Calculated properties

compound  symmetry  method  mean atomic volume [Å^3/atom]
orthorhombic Ag₅Pt₃  Cmmm  HSE06  16.5